Relaxed structures from a DFT study of CH3CH(CH3)NC(CH2)NCH(CH3)CH3 adsorbed on Al/Cu-terminated η2-CuAl(001) (axes b < c < a)

They can include metastable forms and reference structures, such as a clean host or a free molecule. Learned potentials proposed many of the starting structures, and made any amorphous part.

A slab (Al72C8Cu66H16N2), relaxed in rev-vdW-DF2 with the first 96 atoms held:
164
Lattice="12.7364 0 0 -3.9308 11.6078 0 0 0 30" pbc="T T F"
Al 2.988 1.012 6
Al 9.356 1.012 6
Cu 0.957 2.48 6.026
Cu 7.325 2.48 6.026
Al 1.677 4.881 6
Al 8.045 4.881 6
Cu -0.354 6.35 6.026
Cu 6.015 6.35 6.026
Al 0.367 8.75 6
Al 6.735 8.75 6
Cu -1.664 10.219 6.026
Cu 4.704 10.219 6.026
Al 0.236 0.08 6.053
Al 6.604 0.08 6.053
Al -1.074 3.949 6.053
Al 5.294 3.949 6.053
Al -2.385 7.819 6.053
Al 3.984 7.819 6.053
Cu 3.058 3.192 7.314
Cu 9.426 3.192 7.314
Cu 1.748 7.061 7.314
Cu 8.116 7.061 7.314
Cu 0.438 10.931 7.314
Cu 6.806 10.931 7.314
Cu 5.284 1.789 7.399
Cu 11.652 1.789 7.399
Cu 3.973 5.659 7.399
Cu 10.341 5.659 7.399
Cu 2.663 9.528 7.399
Cu 9.031 9.528 7.399
Al 0.909 2.464 8.638
Al 7.277 2.464 8.638
Al -0.401 6.334 8.638
Al 5.967 6.334 8.638
Al -1.711 10.203 8.638
Al 4.657 10.203 8.638
Al 3.487 1.181 8.86
Al 9.855 1.181 8.86
Al 2.177 5.05 8.86
Al 8.545 5.05 8.86
Al 0.866 8.919 8.86
Al 7.235 8.919 8.86
Al 4.754 3.767 9.083
Al 11.123 3.767 9.083
Al 3.444 7.636 9.083
Al 9.812 7.636 9.083
Al 2.134 11.505 9.083
Al 8.502 11.505 9.083
Cu 1.69 0.572 10.321
Cu 8.059 0.572 10.321
Cu 0.38 4.442 10.321
Cu 6.748 4.442 10.321
Cu -0.93 8.311 10.321
Cu 5.438 8.311 10.321
Cu 2.605 3.039 10.406
Cu 8.974 3.039 10.406
Cu 1.295 6.908 10.406
Cu 7.663 6.908 10.406
Cu -0.015 10.777 10.406
Cu 6.353 10.777 10.406
Al 3.986 1.35 11.72
Al 10.354 1.35 11.72
Al 0.37 2.282 11.668
Al 6.738 2.282 11.668
Cu 4.707 3.75 11.694
Cu 11.075 3.75 11.694
Al 2.676 5.219 11.72
Al 9.044 5.219 11.72
Al -0.941 6.151 11.668
Al 5.427 6.151 11.668
Cu 3.397 7.62 11.694
Cu 9.765 7.62 11.694
Al 1.366 9.088 11.72
Al 7.734 9.088 11.72
Al -2.251 10.02 11.668
Al 4.117 10.02 11.668
Cu 2.086 11.489 11.694
Cu 8.455 11.489 11.694
Cu 1.75 0.593 12.982
Cu 8.119 0.593 12.982
Cu 0.44 4.462 12.982
Cu 6.808 4.462 12.982
Cu -0.87 8.331 12.982
Cu 5.498 8.331 12.982
Cu 2.666 3.059 13.067
Cu 9.034 3.059 13.067
Cu 1.355 6.928 13.067
Cu 7.723 6.928 13.067
Cu 0.045 10.798 13.067
Cu 6.413 10.798 13.067
Al 4.659 3.734 14.305
Al 11.028 3.734 14.305
Al 3.349 7.604 14.305
Al 9.717 7.604 14.305
Al 2.039 11.473 14.305
Al 8.407 11.473 14.305
Al -0.463 6.311 14.54
Al 5.892 6.305 14.529
Al -1.761 10.183 14.542
Al 0.857 2.443 14.553
Al 7.235 2.495 14.581
Al 4.631 10.171 14.561
Al 0.819 8.903 14.75
Al 3.442 1.166 14.773
Al 9.825 1.162 14.773
Al 2.113 5.033 14.777
Al 8.481 5.064 14.759
Al 7.182 8.863 14.775
Cu 7.634 0.461 15.974
Cu 5.476 1.796 16.114
Cu 11.818 1.855 16.097
Cu 4.131 5.708 16.074
Cu 10.491 5.72 16.069
Cu 2.821 9.611 16.063
Cu 9.189 9.576 16.056
Cu 1.243 0.401 16.168
Cu -0.092 4.279 16.182
Cu 6.289 4.261 16.19
Cu -1.396 8.155 16.156
Cu 4.951 8.171 16.185
Al 3.982 3.482 17.098
Al 10.311 3.512 17.142
Al 2.689 7.385 17.144
Al 7.704 11.236 17.077
Al 9.038 7.398 17.152
Cu 0.723 8.856 17.241
Cu 3.379 1.101 17.287
Cu 9.664 1.156 17.286
Al 1.348 2.586 17.323
Cu 2.021 4.989 17.294
Cu 8.379 5.014 17.268
Al 0.024 6.479 17.308
Al 6.398 6.505 17.273
Cu 7.037 8.911 17.29
Al -1.204 10.356 17.283
Al 4.968 10.363 17.431
Al 1.557 11.246 17.452
Al 7.645 2.615 17.584
N 8.672 0.01 18.912
H 5.799 4.263 19.15
C 7.391 0.515 19.298
N 7.233 1.858 19.356
C 2.392 11.201 19.459
H 2.662 10.156 19.623
H 6.574 10.988 19.626
H 5.15 1.971 19.806
H 10.441 1.843 19.959
H 1.511 11.519 20.021
C 5.677 11.448 20.086
C 6.111 2.364 20.198
C 6.049 3.886 20.152
H 7.019 4.324 20.438
H 4.872 9.5 20.646
C 10.039 1.158 20.722
H 5.279 4.248 20.85
C 5.147 10.455 21.12
H 9.206 1.663 21.228
H 10.83 0.964 21.463
C 6.286 1.931 21.66
H 4.268 10.845 21.654
H 6.41 0.848 21.776
H 5.93 10.25 21.865
H 7.168 2.428 22.093
H 5.405 2.238 22.242

A slab (Al72C8Cu66H16N2), relaxed in rev-vdW-DF2 with the first 96 atoms held:
164
Lattice="12.7364 0 0 -3.9308 11.6078 0 0 0 30" pbc="T T F"
Al 2.988 1.012 6
Al 9.356 1.012 6
Cu 0.957 2.48 6.026
Cu 7.325 2.48 6.026
Al 1.677 4.881 6
Al 8.045 4.881 6
Cu -0.354 6.35 6.026
Cu 6.015 6.35 6.026
Al 0.367 8.75 6
Al 6.735 8.75 6
Cu -1.664 10.219 6.026
Cu 4.704 10.219 6.026
Al 0.236 0.08 6.053
Al 6.604 0.08 6.053
Al -1.074 3.949 6.053
Al 5.294 3.949 6.053
Al -2.385 7.819 6.053
Al 3.984 7.819 6.053
Cu 3.058 3.192 7.314
Cu 9.426 3.192 7.314
Cu 1.748 7.061 7.314
Cu 8.116 7.061 7.314
Cu 0.438 10.931 7.314
Cu 6.806 10.931 7.314
Cu 5.284 1.789 7.399
Cu 11.652 1.789 7.399
Cu 3.973 5.659 7.399
Cu 10.341 5.659 7.399
Cu 2.663 9.528 7.399
Cu 9.031 9.528 7.399
Al 0.909 2.464 8.638
Al 7.277 2.464 8.638
Al -0.401 6.334 8.638
Al 5.967 6.334 8.638
Al -1.711 10.203 8.638
Al 4.657 10.203 8.638
Al 3.487 1.181 8.86
Al 9.855 1.181 8.86
Al 2.177 5.05 8.86
Al 8.545 5.05 8.86
Al 0.866 8.919 8.86
Al 7.235 8.919 8.86
Al 4.754 3.767 9.083
Al 11.123 3.767 9.083
Al 3.444 7.636 9.083
Al 9.812 7.636 9.083
Al 2.134 11.505 9.083
Al 8.502 11.505 9.083
Cu 1.69 0.572 10.321
Cu 8.059 0.572 10.321
Cu 0.38 4.442 10.321
Cu 6.748 4.442 10.321
Cu -0.93 8.311 10.321
Cu 5.438 8.311 10.321
Cu 2.605 3.039 10.406
Cu 8.974 3.039 10.406
Cu 1.295 6.908 10.406
Cu 7.663 6.908 10.406
Cu -0.015 10.777 10.406
Cu 6.353 10.777 10.406
Al 3.986 1.35 11.72
Al 10.354 1.35 11.72
Al 0.37 2.282 11.668
Al 6.738 2.282 11.668
Cu 4.707 3.75 11.694
Cu 11.075 3.75 11.694
Al 2.676 5.219 11.72
Al 9.044 5.219 11.72
Al -0.941 6.151 11.668
Al 5.427 6.151 11.668
Cu 3.397 7.62 11.694
Cu 9.765 7.62 11.694
Al 1.366 9.088 11.72
Al 7.734 9.088 11.72
Al -2.251 10.02 11.668
Al 4.117 10.02 11.668
Cu 2.086 11.489 11.694
Cu 8.455 11.489 11.694
Cu 1.75 0.593 12.982
Cu 8.119 0.593 12.982
Cu 0.44 4.462 12.982
Cu 6.808 4.462 12.982
Cu -0.87 8.331 12.982
Cu 5.498 8.331 12.982
Cu 2.666 3.059 13.067
Cu 9.034 3.059 13.067
Cu 1.355 6.928 13.067
Cu 7.723 6.928 13.067
Cu 0.045 10.798 13.067
Cu 6.413 10.798 13.067
Al 4.659 3.734 14.305
Al 11.028 3.734 14.305
Al 3.349 7.604 14.305
Al 9.717 7.604 14.305
Al 2.039 11.473 14.305
Al 8.407 11.473 14.305
Al 0.846 2.443 14.539
Al 7.213 2.435 14.543
Al -0.451 6.312 14.541
Al 5.934 6.303 14.56
Al -1.761 10.182 14.555
Al 4.608 10.234 14.575
Al 3.419 1.166 14.777
Al 9.793 1.194 14.76
Al 2.129 5.033 14.759
Al 8.492 4.998 14.771
Al 0.826 8.9 14.757
Al 7.203 8.898 14.775
Cu 5.013 8.206 15.981
Cu 5.437 1.84 16.073
Cu 11.803 1.852 16.072
Cu 10.499 5.7 16.053
Cu 4.126 5.754 16.08
Cu 2.854 9.531 16.104
Cu 9.2 9.587 16.096
Cu 1.216 0.409 16.183
Cu 7.593 0.391 16.204
Cu -0.081 4.288 16.159
Cu 6.261 4.294 16.178
Cu -1.381 8.134 16.162
Al 3.998 3.519 17.146
Al 10.341 3.526 17.146
Al 9.02 7.355 17.078
Al 1.346 11.214 17.066
Al 7.697 11.245 17.142
Cu 3.328 1.121 17.294
Cu 9.688 1.148 17.269
Al 1.337 2.614 17.307
Al 7.691 2.622 17.308
Cu 2.039 5 17.26
Cu 8.342 5.032 17.284
Al 0.101 6.484 17.286
Cu 0.751 8.829 17.259
Cu 7.062 8.871 17.291
Al -1.276 10.321 17.325
Al 6.261 6.477 17.418
Al 2.877 7.401 17.491
Al 5.054 10.361 17.55
N 6.049 7.697 18.909
C 4.809 8.295 19.306
N 4.755 9.649 19.328
H 2.547 11.55 19.336
C 3.682 7.47 19.542
H 7.883 7.054 19.607
H 1.943 9.898 19.674
H 3.857 6.42 19.79
H 8.785 0.665 20.052
C 6.972 7.469 20.082
H 2.824 7.92 20.053
H 7.685 9.526 20.113
C 2.543 10.727 20.076
C 3.977 10.316 20.411
H 6.187 5.477 20.5
C 7.367 8.743 20.819
C 4.771 11.541 20.872
C 6.442 6.402 21.041
H 2.042 11.11 20.978
H 3.931 9.59 21.243
H 5.788 11.268 21.184
H 6.539 9.137 21.425
H 8.206 8.524 21.498
H 5.55 6.748 21.584
H 8.191 0.422 21.715
H 7.217 6.158 21.784

A slab (Al72C8Cu66H16N2), relaxed in rev-vdW-DF2 with the first 96 atoms held:
164
Lattice="12.7364 0 0 -3.9308 11.6078 0 0 0 30" pbc="T T F"
Al 2.988 1.012 6
Al 9.356 1.012 6
Cu 0.957 2.48 6.026
Cu 7.325 2.48 6.026
Al 1.677 4.881 6
Al 8.045 4.881 6
Cu -0.354 6.35 6.026
Cu 6.015 6.35 6.026
Al 0.367 8.75 6
Al 6.735 8.75 6
Cu -1.664 10.219 6.026
Cu 4.704 10.219 6.026
Al 0.236 0.08 6.053
Al 6.604 0.08 6.053
Al -1.074 3.949 6.053
Al 5.294 3.949 6.053
Al -2.385 7.819 6.053
Al 3.984 7.819 6.053
Cu 3.058 3.192 7.314
Cu 9.426 3.192 7.314
Cu 1.748 7.061 7.314
Cu 8.116 7.061 7.314
Cu 0.438 10.931 7.314
Cu 6.806 10.931 7.314
Cu 5.284 1.789 7.399
Cu 11.652 1.789 7.399
Cu 3.973 5.659 7.399
Cu 10.341 5.659 7.399
Cu 2.663 9.528 7.399
Cu 9.031 9.528 7.399
Al 0.909 2.464 8.638
Al 7.277 2.464 8.638
Al -0.401 6.334 8.638
Al 5.967 6.334 8.638
Al -1.711 10.203 8.638
Al 4.657 10.203 8.638
Al 3.487 1.181 8.86
Al 9.855 1.181 8.86
Al 2.177 5.05 8.86
Al 8.545 5.05 8.86
Al 0.866 8.919 8.86
Al 7.235 8.919 8.86
Al 4.754 3.767 9.083
Al 11.123 3.767 9.083
Al 3.444 7.636 9.083
Al 9.812 7.636 9.083
Al 2.134 11.505 9.083
Al 8.502 11.505 9.083
Cu 1.69 0.572 10.321
Cu 8.059 0.572 10.321
Cu 0.38 4.442 10.321
Cu 6.748 4.442 10.321
Cu -0.93 8.311 10.321
Cu 5.438 8.311 10.321
Cu 2.605 3.039 10.406
Cu 8.974 3.039 10.406
Cu 1.295 6.908 10.406
Cu 7.663 6.908 10.406
Cu -0.015 10.777 10.406
Cu 6.353 10.777 10.406
Al 3.986 1.35 11.72
Al 10.354 1.35 11.72
Al 0.37 2.282 11.668
Al 6.738 2.282 11.668
Cu 4.707 3.75 11.694
Cu 11.075 3.75 11.694
Al 2.676 5.219 11.72
Al 9.044 5.219 11.72
Al -0.941 6.151 11.668
Al 5.427 6.151 11.668
Cu 3.397 7.62 11.694
Cu 9.765 7.62 11.694
Al 1.366 9.088 11.72
Al 7.734 9.088 11.72
Al -2.251 10.02 11.668
Al 4.117 10.02 11.668
Cu 2.086 11.489 11.694
Cu 8.455 11.489 11.694
Cu 1.75 0.593 12.982
Cu 8.119 0.593 12.982
Cu 0.44 4.462 12.982
Cu 6.808 4.462 12.982
Cu -0.87 8.331 12.982
Cu 5.498 8.331 12.982
Cu 2.666 3.059 13.067
Cu 9.034 3.059 13.067
Cu 1.355 6.928 13.067
Cu 7.723 6.928 13.067
Cu 0.045 10.798 13.067
Cu 6.413 10.798 13.067
Al 4.659 3.734 14.305
Al 11.028 3.734 14.305
Al 3.349 7.604 14.305
Al 9.717 7.604 14.305
Al 2.039 11.473 14.305
Al 8.407 11.473 14.305
Al 7.215 2.451 14.55
Al 5.903 6.306 14.538
Al 4.607 10.185 14.537
Al 0.84 2.449 14.56
Al -0.398 6.306 14.628
Al -1.729 10.211 14.613
Al 8.5 5.041 14.736
Al 0.858 8.914 14.668
Al 3.412 1.187 14.774
Al 9.795 1.161 14.774
Al 2.114 4.997 14.781
Al 7.181 8.895 14.759
Cu 5.42 1.835 16.076
Cu 11.801 1.845 16.08
Cu 4.113 5.705 16.074
Cu 10.476 5.751 16.078
Cu -1.362 8.147 16.059
Cu 9.188 9.539 16.068
Cu 2.836 9.598 16.05
Cu 1.214 0.366 16.219
Cu 7.581 0.421 16.161
Cu 6.25 4.278 16.172
Cu 4.964 8.146 16.151
Cu -0.141 4.338 16.278
Al 3.941 3.491 17.136
Al 10.33 3.52 17.119
Al 2.602 7.364 17.061
Cu 0.71 8.876 17.097
Al 1.303 11.223 17.125
Al 7.742 11.232 17.146
Cu 8.364 5.005 17.208
Cu 3.29 1.08 17.293
Cu 9.687 1.125 17.29
Al 1.301 2.6 17.326
Al 7.681 2.609 17.318
Cu 1.963 5.017 17.296
Al 6.442 6.507 17.264
Cu 7.076 8.868 17.264
Al 5.073 10.341 17.305
Al 9.182 7.456 17.463
Al -1.418 10.198 17.583
Al -0.113 6.545 17.728
N 9.989 7.293 19.163
H 8.807 5.608 19.358
C -1.617 7.989 19.505
C -1.68 9.441 19.544
H -1.583 4.711 19.591
H 2.077 6.257 19.641
N -0.469 7.266 19.567
H -2.628 9.833 19.933
C 9.543 6.145 20
H 1.158 8.592 20.009
H -0.814 9.922 20.012
C 10.562 5.094 20.439
C 0.644 7.714 20.454
C 1.657 6.58 20.606
H 10.014 4.247 20.883
H 7.976 7.382 20.869
H 1.177 5.701 21.067
H -1.47 5.48 21.186
C 8.771 6.699 21.202
H 2.491 6.9 21.247
H 8.315 5.883 21.783
H -0.602 8.894 21.849
H 9.449 7.259 21.867
C 0.135 8.083 21.853
H -0.328 7.204 22.327
H 0.983 8.396 22.48

A slab (Al72C8Cu66H16N2), relaxed in rev-vdW-DF2 with the first 96 atoms held:
164
Lattice="12.7364 0 0 -3.9308 11.6078 0 0 0 30" pbc="T T F"
Al 2.988 1.012 6
Al 9.356 1.012 6
Cu 0.957 2.48 6.026
Cu 7.325 2.48 6.026
Al 1.677 4.881 6
Al 8.045 4.881 6
Cu -0.354 6.35 6.026
Cu 6.015 6.35 6.026
Al 0.367 8.75 6
Al 6.735 8.75 6
Cu -1.664 10.219 6.026
Cu 4.704 10.219 6.026
Al 0.236 0.08 6.053
Al 6.604 0.08 6.053
Al -1.074 3.949 6.053
Al 5.294 3.949 6.053
Al -2.385 7.819 6.053
Al 3.984 7.819 6.053
Cu 3.058 3.192 7.314
Cu 9.426 3.192 7.314
Cu 1.748 7.061 7.314
Cu 8.116 7.061 7.314
Cu 0.438 10.931 7.314
Cu 6.806 10.931 7.314
Cu 5.284 1.789 7.399
Cu 11.652 1.789 7.399
Cu 3.973 5.659 7.399
Cu 10.341 5.659 7.399
Cu 2.663 9.528 7.399
Cu 9.031 9.528 7.399
Al 0.909 2.464 8.638
Al 7.277 2.464 8.638
Al -0.401 6.334 8.638
Al 5.967 6.334 8.638
Al -1.711 10.203 8.638
Al 4.657 10.203 8.638
Al 3.487 1.181 8.86
Al 9.855 1.181 8.86
Al 2.177 5.05 8.86
Al 8.545 5.05 8.86
Al 0.866 8.919 8.86
Al 7.235 8.919 8.86
Al 4.754 3.767 9.083
Al 11.123 3.767 9.083
Al 3.444 7.636 9.083
Al 9.812 7.636 9.083
Al 2.134 11.505 9.083
Al 8.502 11.505 9.083
Cu 1.69 0.572 10.321
Cu 8.059 0.572 10.321
Cu 0.38 4.442 10.321
Cu 6.748 4.442 10.321
Cu -0.93 8.311 10.321
Cu 5.438 8.311 10.321
Cu 2.605 3.039 10.406
Cu 8.974 3.039 10.406
Cu 1.295 6.908 10.406
Cu 7.663 6.908 10.406
Cu -0.015 10.777 10.406
Cu 6.353 10.777 10.406
Al 3.986 1.35 11.72
Al 10.354 1.35 11.72
Al 0.37 2.282 11.668
Al 6.738 2.282 11.668
Cu 4.707 3.75 11.694
Cu 11.075 3.75 11.694
Al 2.676 5.219 11.72
Al 9.044 5.219 11.72
Al -0.941 6.151 11.668
Al 5.427 6.151 11.668
Cu 3.397 7.62 11.694
Cu 9.765 7.62 11.694
Al 1.366 9.088 11.72
Al 7.734 9.088 11.72
Al -2.251 10.02 11.668
Al 4.117 10.02 11.668
Cu 2.086 11.489 11.694
Cu 8.455 11.489 11.694
Cu 1.75 0.593 12.982
Cu 8.119 0.593 12.982
Cu 0.44 4.462 12.982
Cu 6.808 4.462 12.982
Cu -0.87 8.331 12.982
Cu 5.498 8.331 12.982
Cu 2.666 3.059 13.067
Cu 9.034 3.059 13.067
Cu 1.355 6.928 13.067
Cu 7.723 6.928 13.067
Cu 0.045 10.798 13.067
Cu 6.413 10.798 13.067
Al 4.659 3.734 14.305
Al 11.028 3.734 14.305
Al 3.349 7.604 14.305
Al 9.717 7.604 14.305
Al 2.039 11.473 14.305
Al 8.407 11.473 14.305
Al 0.858 2.445 14.543
Al -1.774 10.181 14.54
Al 4.58 10.175 14.53
Al 7.256 2.433 14.57
Al -0.455 6.313 14.551
Al 5.926 6.361 14.583
Al 9.803 1.118 14.772
Al 3.441 1.164 14.75
Al 2.128 5.035 14.771
Al 8.51 5.034 14.776
Al 0.802 8.901 14.777
Al 7.17 8.933 14.759
Cu 6.322 4.327 15.991
Cu 11.808 1.834 16.059
Cu 5.444 1.874 16.069
Cu 4.157 5.67 16.103
Cu 10.503 5.729 16.095
Cu 2.819 9.578 16.075
Cu 9.18 9.588 16.07
Cu 1.223 0.416 16.155
Cu 7.565 0.438 16.195
Cu -0.079 4.27 16.173
Cu 4.976 8.129 16.191
Cu -1.403 8.152 16.181
Al 10.285 3.486 17.022
Al 2.67 7.353 17.102
Al 1.376 11.256 17.147
Cu 3.34 1.119 17.24
Al 9.002 7.384 17.15
Al 7.725 11.265 17.153
Cu 9.653 1.163 17.285
Al 1.406 2.617 17.285
Cu 2.057 4.974 17.281
Cu 8.345 5.033 17.298
Al 0.031 6.459 17.322
Cu 0.71 8.86 17.295
Cu 7.066 8.88 17.267
Al -1.287 10.35 17.308
Al 5.083 10.371 17.271
Al 4.158 3.513 17.424
Al 7.598 2.636 17.474
Al 6.323 6.482 17.586
N 7.329 3.863 18.97
H 4.495 8.156 19.186
C 6.026 4.384 19.284
N 5.898 5.73 19.349
C 4.949 3.482 19.451
H 5.192 2.431 19.62
H 10.148 3.436 19.673
H 9.648 5.157 19.742
H 3.829 5.88 19.872
H 4.057 3.824 19.98
H 8.438 1.608 20.223
C 9.537 4.174 20.222
C 4.811 6.256 20.226
C 4.773 7.778 20.18
C 8.074 3.75 20.295
H 5.758 8.201 20.432
C 7.943 2.342 20.88
H 4.033 8.154 20.902
H 6.892 2.047 21.003
H 7.578 4.464 20.976
H 9.946 4.234 21.243
C 5.045 5.814 21.675
H 5.119 4.724 21.782
H 8.426 2.294 21.868
H 5.976 6.263 22.053
H 4.216 6.161 22.309
